Formula & Symmetry & System & Functional & Remark & Result & lab value \\
\hline
ordered Zr$_{0.25}$Hf$_{0.75}$Si & Pmm2 & - & vdW-DF2 & - & density of states within about 0.2 eV of the Fermi level 0.427 states/eV per atom & - \\
InAg & C2/m & -3.6% biaxial strain in the (001) plane, other dimensions held & LDA & - & density of states within about 0.2 eV of the Fermi level 0.299 states/eV per atom; mean Fermi velocity 12.35 10⁵ m/s & - \\
ordered KCuCl$_{1.5}$Br$_{1.5}$ & Cm & - & GGA-PBEsol & - & density of states within about 0.2 eV of the Fermi level 0.574 states/eV per atom & - \\
NbO$_{2}$ (niobium(IV) oxide) & - & 2D slab, -0.8% uniaxial strain along a shortest lattice vector & GGA-PBEsol & doubtful: the cells may differ in a second way, such as a distortion that only some of them made, so their differences needn't come from the stated change & density of states within about 0.2 eV of the Fermi level 0.528 states/eV per atom; energy relative to the unstrained cell -3.612 meV/atom; uniaxial stress, positive in tension 0.093 N/m & - \\
gamma-zirconium monohydride & - & - & optB86b-vdW & - & density of states within about 0.2 eV of the Fermi level 0.551 states/eV per atom; mean Fermi velocity 3.527 10⁵ m/s & - \\
PbGeAs$_{2}$ & P3m1 & - & PBE+D3(BJ) & - & density of states within about 0.2 eV of the Fermi level 0.150 states/eV per atom; mean Fermi velocity 3.682 10⁵ m/s & - \\
FeCl$_{2}$ (iron dichloride) & R$\bar{3}$m & - & r²SCAN & - & density of states within about 0.2 eV of the Fermi level 0.701 states/eV per atom; mean Fermi velocity 1.665 10⁵ m/s; spin polarisation near the Fermi level -100 %; largest spin moment on one atom 3.608 μB & ordered moment 4.4 μB (hexagonal, for Fe, neutron diffraction) \\
Si$_{4}$C$_{3}$Ge & P3m1 & - & rev-vdW-DF2 & - & density of states within about 0.2 eV of the Fermi level 0.216 states/eV per atom & - \\
ordered Ba$_{0.5}$Ca$_{0.5}$CrO$_{3}$ & P4/mmm & - & r²SCAN & not the ground state & density of states within about 0.2 eV of the Fermi level 0.660 states/eV per atom; spin polarisation near the Fermi level 100 %; largest spin moment on one atom 1.997 μB & - \\
Ba2TiWO6 & P4/mmm & - & GGA-PBEsol & - & density of states within about 0.2 eV of the Fermi level 0.278 states/eV per atom & - \\
HfNb2CN2 & P-3m1 & on the lattice of TiNb2CN2 & LDA (VWN) & - & density of states within about 0.2 eV of the Fermi level 0.343 states/eV per atom & - \\
MgGeNSb & P3m1 & - & GGA-PBE & - & density of states within about 0.2 eV of the Fermi level 0.084 states/eV per atom; shear modulus (Hill average) 22.53 GPa; Young's modulus (Hill average) 58.67 GPa; elastic constant C11 110.1 GPa; elastic constant C12 32.72 GPa; elastic constant C13 18.62 GPa & - \\
Zn$_{3}$NaB & P6/mmm & at 6 GPa & GGA-PBEsol & doubtful & density of states within about 0.2 eV of the Fermi level 0.265 states/eV per atom & - \\
AgPt$_{2}$IrMo$_{4}$ & Pmm2 & +0.75% biaxial strain in the (001) plane & LDA & - & density of states within about 0.2 eV of the Fermi level 0.707 states/eV per atom; energy relative to the unstrained cell 3.229 meV/atom; mean in-plane stress, positive in tension 4.381 GPa & - \\
TaGe & P6$_{3}$/mmc & - & SCAN & - & density of states within about 0.2 eV of the Fermi level 0.776 states/eV per atom; mean Fermi velocity 4.439 10⁵ m/s & - \\
TaTi3Si4 & Pmmm & on the lattice of ZrTi3Si4 & GGA-PBEsol & - & density of states within about 0.2 eV of the Fermi level 0.620 states/eV per atom & - \\